[r²SCAN+U] manganese pyroantimonate (Mn2Sb2O7) (Fd-3m, no. 227), T = 300 K: median free path (heat carriers) = 16 nm, median speed (heat carriers) = 3.4 km/s, median lifetime (heat carriers) = 4.9 ps
[r²SCAN+rVV10] CdRb2Cl2F2 (I4/mmm, no. 139), T = 300 K: median free path (heat carriers) = 16 nm, median speed (heat carriers) = 2.0 km/s, median lifetime (heat carriers) = 6.8 ps
[r²SCAN+rVV10] AlLaTe2 (Pm, no. 6), T = 300 K: median free path (heat carriers) = 32 nm, median speed (heat carriers) = 2.0 km/s, median lifetime (heat carriers) = 15 ps
[DFT (r2SCAN)] Sc2Ba3O5S (P4/mmm, no. 123), T = 300 K: median free path (heat carriers) = 7.7 nm, median speed (heat carriers) = 2.6 km/s, median lifetime (heat carriers) = 4.5 ps
[DFT (r2SCAN)] beta-YF3-type ytterbium fluoride, T = 600 K: median free path (heat carriers) = 7.6 nm, median speed (heat carriers) = 2.5 km/s, median lifetime (heat carriers) = 2.6 ps
[DFT (r2SCAN)] Zn2MgAs2 (P-3m1, no. 164), T = 300 K: median free path (heat carriers) = 12 nm, median speed (heat carriers) = 2.3 km/s, median lifetime (heat carriers) = 4.9 ps
[DFT (r2SCAN)] CaGeSiO5 (C2/c, no. 15), T = 600 K: median free path (heat carriers) = 13 nm, median speed (heat carriers) = 4.1 km/s, median lifetime (heat carriers) = 2.8 ps
[r²SCAN+rVV10] CuLa3GeSe7 (P6_3, no. 173), T = 300 K: median free path (heat carriers) = 41 nm, median speed (heat carriers) = 2.1 km/s, median lifetime (heat carriers) = 20 ps
[DFT (r2SCAN)] Pt3Sr2O8 (R-3m, no. 166), T = 600 K: median free path (heat carriers) = 42 nm, median speed (heat carriers) = 2.6 km/s, median lifetime (heat carriers) = 15 ps
[r²SCAN+rVV10] HfSeS (P3m1, no. 156), T = 600 K: median free path (heat carriers) = 33 nm, median speed (heat carriers) = 2.8 km/s, median lifetime (heat carriers) = 11 ps
[DFT (r2SCAN)] HfNb3O6 (R-3), at 600 K: median free path (heat carriers) = 60 nm, median speed (heat carriers) = 3.3 km/s, median lifetime (heat carriers) = 16 ps
[DFT (r2SCAN)] monazite-type LaAsO4 (P21/c), at 300 K: median free path (heat carriers) = 14 nm, median speed (heat carriers) = 2.4 km/s, median lifetime (heat carriers) = 5.3 ps